Task: estimate the r²SCAN result for Y2Cu2In [P4/mbm].
Answer: volume per atom 21 Å^3/atom

Task: estimate the derived from the study of a defect (r²SCAN, against HSE06's band edges), and from the study of self-trapping (r²SCAN, with the carrier's self-interaction removed) result for interstitial H (H_i) in SrTi3O7 [P21/m].
Answer: hole-to-proton replacement energy -1.68 eV

Task: estimate the r²SCAN result for Na2TiN2 [C2/c].
Answer: E_f -0.9 eV per atom

Task: estimate the r²SCAN result for the (031) surface of Ga8Ge [Fmmm].
Answer: surface energy σ 0.5 J m⁻²

Q: What does r²SCAN give for CdPdIn2Te4 [I-42m]?
A: The magnetic moment is 0.0 Bohr magnetons per atom.

Task: estimate the HSE result for geikielite (magnesium metatitanate) [R-3].
Answer: computed E_gap 5.4 eV
As measured, it has a band gap of 3.7 eV (geikielite).

Task: estimate the r²SCAN result for CsCoZr3SiS3 [R-3m].
Answer: rigidity modulus 46 GPa and Young's modulus 118 GPa

Task: estimate the r²SCAN+rVV10 result for LiZnSnSbO6 [R3].
Answer: E_f -1.9 eV per atom

Q: What does r²SCAN+rVV10 give for NaCaSn3GeAs4 [R3m]?
A: The volume per atom is 25 Å^3/atom.

Q: What does HSE give for TiSi2N4 [R-3]?
A: The magnetic moment is 0.0 Bohr magnetons per atom.

Task: estimate the r²SCAN result for Nb12Si11B [Amm2].
Answer: volume per atom 15 Å^3/atom

Q: What does r²SCAN give for the (01-11) surface of Fe2Al [P-3m1]?
A: The surface energy σ is 2.1 J m⁻².